RPBE gives diffusive transport of niobium in the bulk of rhodium (remark: the same calculation in r2SCAN missed its lab check) a substitutional Nb energy relative to the most stable Nb site there of 0.00 eV and an E(Nb_Rh + V_Rh pair) − E(most stable Nb state there) of 1.60 eV.